Computed values

Compound; Space group; Case; Method; Remark; Result
ZrSi2; Cmcm, No. 63; gold diffusion by exchange with a vacancy, on Zr's site, paired with a vacancy of Zr, axes c < a < b; PBEsol on r2SCAN geometries; "not checked against measurements; activation energies built on it missed their lab check"; "migration energy along [100] 3.73 eV; energy of the highest solute–vacancy exchange transition state above the lowest-energy solute–vacancy pair 3.73 eV"
TiB2; P6/mmm, No. 191; iron diffusion by exchange with a vacancy, on Ti's site, paired with a vacancy of Ti; optB86b-vdW on r2SCAN geometries; "not checked against measurements; activation energies built on it missed their lab check"; "barrier to migration parallel to the (001) plane 5.14 eV; upper bound on the barrier to 3D long-range migration, Em 8.57 eV; energy of the highest solute–vacancy exchange transition state above the lowest-energy solute–vacancy pair 2.97 eV"
TaB2; P6/mmm; Ge migration by the interstitial mechanism; RPBE on r2SCAN geometries; not checked against measurements; "barrier to migration parallel to the (001) plane 2.77 eV; upper bound on the barrier to 3D long-range migration, Em 3.74 eV; transition-state solution energy of Ge, highest saddle, vs. elemental bulk Ge 12.26 eV; true interstitial energy above the ground-state configuration on a host lattice site 3.24 eV; Em for the direct interstitial mechanism, solute never residing on a host site 0.40 eV"
RhAl; Pm-3m, No. 221; potassium diffusion by exchange with a vacancy, on Rh's site, paired with a vacancy of Rh; PBEsol on r2SCAN geometries; "not checked against measurements; an upper bound; activation energies built on it missed their lab check"; "3D migration barrier 3.29 eV; energy of the highest solute–vacancy exchange transition state above the lowest-energy solute–vacancy pair 0.63 eV"
Ti3SiC2; P6_3/mmc, No. 194; yttrium diffusion by exchange with a vacancy, on Si's site, paired with a vacancy of Si; optB86b-vdW on r2SCAN geometries; "not checked against measurements; activation energies built on it missed their lab check"; "barrier to migration parallel to the (001) plane 0.94 eV; energy of the highest solute–vacancy exchange transition state above the lowest-energy solute–vacancy pair 0.94 eV"
Pd2Si; P-62m, No. 189; cobalt diffusion by exchange with a vacancy, on Pd's site, paired with a vacancy of Pd; PBEsol on r2SCAN geometries; "not checked against measurements; a lower path may be missing; activation energies built on it missed their lab check"; "barrier to migration parallel to the (001) plane 1.75 eV; upper bound on the barrier to 3D long-range migration, Em 1.87 eV; energy of the highest solute–vacancy exchange transition state above the lowest-energy solute–vacancy pair 1.87 eV"
Ta2N; P-31m, No. 162; magnesium diffusion by exchange with a vacancy, on Ta's site, paired with a vacancy of Ta; r2SCAN meta-GGA; "not checked against measurements; activation energies built on it missed their lab check"; "barrier to migration parallel to the (001) plane 3.81 eV; upper bound on the barrier to 3D long-range migration, Em 4.34 eV; energy of the highest solute–vacancy exchange transition state above the lowest-energy solute–vacancy pair 1.76 eV"
HfB2; P6/mmm, No. 191; Be_i diffusion; PBEsol on r2SCAN geometries; not checked against measurements; "barrier to migration parallel to the (001) plane 1.20 eV; upper bound on the barrier to 3D long-range migration, Em 1.54 eV; true interstitial energy above the ground-state configuration on a host lattice site 0.20 eV; Em for the direct interstitial mechanism, solute never residing on a host site 1.00 eV"
V2N; P-31m, No. 162; silver diffusion by exchange with a vacancy, on V's site, paired with a vacancy of V; RPBE on r2SCAN geometries; "not checked against measurements; activation energies built on it missed their lab check"; "3D migration barrier 2.77 eV; energy of the highest solute–vacancy exchange transition state above the lowest-energy solute–vacancy pair 1.36 eV"
diffusion of the interstitial C along the coincidence interface of Al3Sc(111) with Ti(0001); -; matched at 1:4 surface cells, rotated by 0°, Ti strained by -1.6% and -1.6%; DFT (PBEsol); "the same calculation in r2SCAN missed its lab check; an idealized interface; the defect probably lies lower away from the interface"; "migration barrier along [10-1] 1.13 eV; migration barrier along [-12-1] 1.13 eV; excess migration barrier over bulk for the easiest direction -0.77 eV; migration barrier in the easiest direction minus the bulk's, plus the segregation energy -2.18 eV"
Ti2AlN; P63/mmc; Fe migration by the interstitial mechanism; r2SCAN meta-GGA; not checked against measurements; "barrier to migration parallel to the (001) plane 0.30 eV; upper bound on the barrier to 3D long-range migration, Em 5.22 eV; transition-state solution energy of Fe, highest saddle, vs. elemental bulk Fe 2.47 eV"
TiN; Fm-3m; In migration by the interstitial mechanism; optB86b-vdW on r2SCAN geometries; not checked against measurements; "3D migration barrier 1.41 eV; transition-state solution energy of In, highest saddle, vs. elemental bulk In 15.78 eV; true interstitial energy above the ground-state configuration on a host lattice site 1.02 eV; Em for the direct interstitial mechanism, solute never residing on a host site 0.38 eV"
Mo3Si; Pm-3n, No. 223; palladium diffusion by exchange with a vacancy, on Mo's site, paired with a vacancy of Mo; RPBE on r2SCAN geometries; "not checked against measurements; an upper bound; activation energies built on it missed their lab check"; "migration energy along [010] 2.87 eV; upper bound on the barrier to 3D long-range migration, Em 3.09 eV; energy of the highest solute–vacancy exchange transition state above the lowest-energy solute–vacancy pair 1.66 eV"
diffusion of the pair of substitutional Cu and a vacancy on Ta sites along the (11-22) twin boundary in WC-type TaN; -; -; r2SCAN meta-GGA; not checked against measurements; migration barrier along [11-2-3] 2.79 eV
diffusion of the interstitial N along the (211) twin boundary in C11b MoSi2; -; -; RPBE; not checked against measurements; "migration barrier along [1-20] 0.86 eV; migration barrier along [21-5] 0.86 eV; excess migration barrier over bulk for the easiest direction -0.01 eV; migration barrier in the easiest direction minus the bulk's, plus the segregation energy -1.97 eV"
diffusion of the pair of substitutional P and a vacancy on Cu sites along the Σ5 (310)[001] symmetric tilt grain boundary in θ-CuAl2; -; -; RPBE; "not checked against measurements; a lower path may exist"; migration barrier along [001] 1.02 eV
diffusion of the interstitial O along the coincidence interface of Si-terminated CoSi2(111) with β-Si3N4(0001); -; matched at 4:1 surface cells, rotated by 0°, Si3N4 strained by -1.2% and -1.2%; r2SCAN meta-GGA; "this method missed its lab check; an idealized interface; depends on the coverage, as the cell is narrow"; "migration barrier along [-101] 2.95 eV; migration barrier along [1-21] 2.95 eV; excess migration barrier over bulk for the easiest direction 1.80 eV; migration barrier in the easiest direction minus the bulk's, plus the segregation energy -0.57 eV"
AuAl2; Fm-3m, No. 225; iron diffusion by exchange with a vacancy, on Al's site, paired with a vacancy of Al; optB86b-vdW on r2SCAN geometries; "not checked against measurements; a lower path may be missing; activation energies built on it missed their lab check"; "3D migration barrier 1.03 eV; energy of the highest solute–vacancy exchange transition state above the lowest-energy solute–vacancy pair 0.99 eV"
RuAl; Pm-3m, No. 221; indium diffusion by exchange with a vacancy, on Al's site, paired with a vacancy of Al; PBEsol on r2SCAN geometries; "not checked against measurements; a structure wasn't relaxed in its final electronic state; an upper bound; activation energies built on it missed their lab check"; "3D migration barrier 3.49 eV; energy of the highest solute–vacancy exchange transition state above the lowest-energy solute–vacancy pair 3.39 eV"
TiSi; Pnma, No. 62; Ir_i diffusion, axes b < c < a; r2SCAN meta-GGA; not checked against measurements; "migration energy along [010] 1.72 eV; 3D migration barrier 1.75 eV; transition-state solution energy of Ir, highest saddle, vs. elemental bulk Ir 4.76 eV"
Nb2N; P-31m, No. 162; osmium diffusion by exchange with a vacancy, on Nb's site, paired with a vacancy of Nb; PBEsol on r2SCAN geometries; "not checked against measurements; activation energies built on it missed their lab check"; "barrier to migration parallel to the (001) plane 3.25 eV; upper bound on the barrier to 3D long-range migration, Em 3.96 eV; energy of the highest solute–vacancy exchange transition state above the lowest-energy solute–vacancy pair 2.74 eV"
Ru2Al3; I4/mmm, No. 139; tin diffusion by exchange with a vacancy, on Al's site, paired with a vacancy of Al; optB86b-vdW on r2SCAN geometries; "not checked against measurements; an upper bound; activation energies built on it missed their lab check"; "barrier to migration parallel to the (001) plane 1.52 eV; upper bound on the barrier to 3D long-range migration, Em 3.78 eV; energy of the highest solute–vacancy exchange transition state above the lowest-energy solute–vacancy pair 1.02 eV"
Os; P63/mmc; Ag migration by the vacancy mechanism, on Os's site, paired with a vacancy of Os; RPBE on r2SCAN geometries; not checked against measurements; "barrier to migration parallel to the (001) plane 2.94 eV; upper bound on the barrier to 3D long-range migration, Em 3.12 eV; energy of the highest solute–vacancy exchange transition state above the lowest-energy solute–vacancy pair 1.44 eV; vacancy–solute binding energy, positive for attraction 0.53 eV"
Ni2Al3; P-3m1, No. 164; silver diffusion by exchange with a vacancy, on Al's site, paired with a vacancy of Al; PBEsol on r2SCAN geometries; "not checked against measurements; an upper bound; activation energies built on it missed their lab check"; "barrier to migration parallel to the (001) plane 0.91 eV; upper bound on the barrier to 3D long-range migration, Em 1.66 eV; energy of the highest solute–vacancy exchange transition state above the lowest-energy solute–vacancy pair 0.91 eV"